Simulation summary

When ScNbPt2Sn2 (space group Pmn2_1) is calculated with DFT (r2SCAN) (remark: signs depend on the cell's orientation), the linear electro-optic coefficient r51 is 0.87 pm/V, the linear electro-optic coefficient r13 is 0.83 pm/V, the linear electro-optic coefficient r42 is -0.25 pm/V, the linear electro-optic coefficient r23 is -0.23 pm/V and the linear electro-optic coefficient r33 is 0.22 pm/V.

When GeO2 (space group I-4m2) is calculated with DFT (r2SCAN) (remark: signs depend on the cell's orientation), the linear electro-optic coefficient r13 is 1.95 pm/V and the linear electro-optic coefficient r51 is 1.62 pm/V.

When BaAg2SnSeS3 (space group P1) is calculated with r2SCAN and r2SCAN+rVV10 (remark: signs depend on the cell's orientation), the linear electro-optic coefficient r12 is 0.43 pm/V, the linear electro-optic coefficient r41 is 0.42 pm/V, the linear electro-optic coefficient r52 is -0.26 pm/V, the linear electro-optic coefficient r63 is 0.20 pm/V, the linear electro-optic coefficient r33 is 0.19 pm/V and the linear electro-optic coefficient r61 is 0.03 pm/V.

When SrSn3S4 (space group Pm) is calculated with r2SCAN and r2SCAN+rVV10 (remark: signs depend on the cell's orientation), the linear electro-optic coefficient r42 is -2.21 pm/V, the linear electro-optic coefficient r21 is -1.52 pm/V, the linear electro-optic coefficient r51 is 1.14 pm/V and the linear electro-optic coefficient r13 is -0.11 pm/V.

We ran DFT (r2SCAN) on ZnInF4 (space group P1) (remark: signs depend on the cell's orientation) and found that its linear electro-optic coefficient r61 is -1.92 pm/V, its linear electro-optic coefficient r21 is -1.68 pm/V, its linear electro-optic coefficient r13 is -1.54 pm/V, its linear electro-optic coefficient r11 is -0.79 pm/V, its linear electro-optic coefficient r41 is 0.72 pm/V and its linear electro-optic coefficient r33 is 0.62 pm/V.

We ran DFT (r2SCAN) on KCa4(BO3)3 (space group Ama2) (remark: signs depend on the cell's orientation) and found that its linear electro-optic coefficient r42 is 1.10 pm/V, its linear electro-optic coefficient r51 is -1.06 pm/V, its linear electro-optic coefficient r13 is -0.59 pm/V, its linear electro-optic coefficient r23 is 0.57 pm/V and its linear electro-optic coefficient r33 is -0.31 pm/V.

When MgZr(SO4)3 (space group R3c) is calculated with DFT (r2SCAN) (remark: signs depend on the cell's orientation), the linear electro-optic coefficient r13 is -2.19 pm/V, the linear electro-optic coefficient r22 is -1.59 pm/V, the linear electro-optic coefficient r33 is 1.58 pm/V and the linear electro-optic coefficient r51 is -0.59 pm/V.

When SrPtTeO6 (space group P312) is calculated with DFT (r2SCAN) (remark: signs depend on the cell's orientation), the linear electro-optic coefficient r22 is -0.44 pm/V and the linear electro-optic coefficient r41 is -0.07 pm/V.

We ran DFT (r2SCAN) on ZrPtSn (space group F-43m) (remark: signs depend on the cell's orientation) and found that its linear electro-optic coefficient r41 is 0.17 pm/V.

We ran DFT (r2SCAN) on Cu2SiSe3 (space group Cmc2_1) (remark: signs depend on the cell's orientation) and found that its linear electro-optic coefficient r33 is -2.91 pm/V, its linear electro-optic coefficient r51 is 2.07 pm/V, its linear electro-optic coefficient r13 is 1.65 pm/V, its linear electro-optic coefficient r42 is 1.59 pm/V and its linear electro-optic coefficient r23 is 1.07 pm/V.

When CaLaGa3OS6 (space group P2_1) is calculated with DFT (r2SCAN) (remark: signs depend on the cell's orientation), the linear electro-optic coefficient r43 is -0.23 pm/V and the linear electro-optic coefficient r61 is -0.16 pm/V.

We ran DFT (r2SCAN) on Ca2Nb2O7 (space group P21) (remark: signs depend on the cell's orientation) and found that its linear electro-optic coefficient r22 is 18.0 pm/V, its linear electro-optic coefficient r32 is 5.56 pm/V, its linear electro-optic coefficient r61 is 5.27 pm/V, its linear electro-optic coefficient r12 is 3.88 pm/V, its linear electro-optic coefficient r43 is 1.86 pm/V and its linear electro-optic coefficient r41 is 0.32 pm/V.

We ran DFT (r2SCAN) on Ca3MoN4 (space group Pmn2_1) (remark: signs depend on the cell's orientation) and found that its linear electro-optic coefficient r33 is 1.64 pm/V, its linear electro-optic coefficient r13 is -1.33 pm/V, its linear electro-optic coefficient r23 is -0.95 pm/V, its linear electro-optic coefficient r51 is -0.78 pm/V and its linear electro-optic coefficient r42 is -0.20 pm/V.

We ran DFT (r2SCAN) on Lu15ScO24 (space group C2) (remark: signs depend on the cell's orientation) and found that its linear electro-optic coefficient r43 is -0.25 pm/V, its linear electro-optic coefficient r32 is -0.24 pm/V, its linear electro-optic coefficient r22 is 0.14 pm/V, its linear electro-optic coefficient r61 is 0.09 pm/V, its linear electro-optic coefficient r41 is -0.08 pm/V and its linear electro-optic coefficient r63 is -0.05 pm/V.

We ran DFT (r2SCAN) on Ca2La2MgTi3O12 (space group P1) (remark: signs depend on the cell's orientation) and found that its linear electro-optic coefficient r43 is 1.53 pm/V, its linear electro-optic coefficient r52 is -1.49 pm/V, its linear electro-optic coefficient r13 is -0.87 pm/V, its linear electro-optic coefficient r61 is -0.41 pm/V, its linear electro-optic coefficient r63 is -0.40 pm/V and its linear electro-optic coefficient r51 is 0.32 pm/V.

We ran DFT (r2SCAN) on Ag2In2SiS6 (space group Cc) (remark: signs depend on the cell's orientation) and found that its linear electro-optic coefficient r51 is -0.71 pm/V, its linear electro-optic coefficient r33 is 0.08 pm/V, its linear electro-optic coefficient r62 is -0.03 pm/V and its linear electro-optic coefficient r21 is -0.03 pm/V.

When ZrTiO4 (space group P2_12_12) is calculated with DFT (r2SCAN) (remark: signs depend on the cell's orientation), the linear electro-optic coefficient r52 is -11.7 pm/V, the linear electro-optic coefficient r41 is -10.8 pm/V and the linear electro-optic coefficient r63 is -0.85 pm/V.

When GaAlP2 (space group R3m) is calculated with DFT (r2SCAN) (remark: signs depend on the cell's orientation), the linear electro-optic coefficient r33 is -1.05 pm/V, the linear electro-optic coefficient r22 is 0.94 pm/V, the linear electro-optic coefficient r13 is 0.73 pm/V and the linear electro-optic coefficient r51 is 0.67 pm/V.

We ran r2SCAN and r2SCAN+rVV10 on Ag2CdSiTeSe3 (space group Cm) (remark: signs depend on the cell's orientation) and found that its linear electro-optic coefficient r31 is -1.35 pm/V, its linear electro-optic coefficient r33 is -0.74 pm/V, its linear electro-optic coefficient r62 is -0.63 pm/V and its linear electro-optic coefficient r21 is -0.21 pm/V.

We ran r2SCAN and r2SCAN+rVV10 on C24H20BNa (space group I-42m) (remark: signs depend on the cell's orientation) and found that its linear electro-optic coefficient r63 is 0.17 pm/V and its linear electro-optic coefficient r41 is 0.03 pm/V.

We ran DFT (r2SCAN) on Rb5Li6B11O22 (space group C2) (remark: signs depend on the cell's orientation) and found that its linear electro-optic coefficient r63 is 0.05 pm/V and its linear electro-optic coefficient r32 is 0.04 pm/V.

We ran DFT (r2SCAN) on gamma-eucryptite (LiAlSiO4) (space group Pc) (remark: signs depend on the cell's orientation) and found that its linear electro-optic coefficient r23 is -0.15 pm/V, its linear electro-optic coefficient r11 is -0.14 pm/V, its linear electro-optic coefficient r42 is -0.09 pm/V and its linear electro-optic coefficient r21 is 0.04 pm/V.

We ran r2SCAN and r2SCAN+rVV10 on ZnIn2Se4 (space group I-4) (remark: signs depend on the cell's orientation) and found that its linear electro-optic coefficient r63 is 4.15 pm/V, its linear electro-optic coefficient r41 is 3.64 pm/V, its linear electro-optic coefficient r51 is 0.28 pm/V and its linear electro-optic coefficient r13 is 0.15 pm/V.

When MgZnS2 (space group P-4m2) is calculated with DFT (r2SCAN) (remark: signs depend on the cell's orientation), the linear electro-optic coefficient r13 is 0.94 pm/V and the linear electro-optic coefficient r51 is 0.70 pm/V.